Computed values

Cl-covered monoclinic HfO2(-111), 9.2 Cl atoms/nm², reaction Hf* + 4 Cl* + 2 Hacnac(g) → Hf vacancy + HfCl2(acnac)2(g) + 2 HCl(g) (acnac = 4-iminopent-2-en-2-olate) at a top Hf atom (originally bonded to 4 O and 3 Cl), 1.31 nm² slab cell by r2SCAN+rVV10 (remark: this method missed its lab check on which materials etch; includes the strain of a crowded layer; may include a rearrangement of the surface) → overall reaction energy per removed atom 0.81 eV
α-cristobalite SiO2(101) with 4.9 single Si-OH groups per nm², reaction O-H* + SbCl3 → O-SbCl2* + HCl (first ligand exchange), in-plane supercell area 1.63 nm² by r2SCAN+rVV10 → Sb-O bond length of the newly formed bond in the product 1.95 Å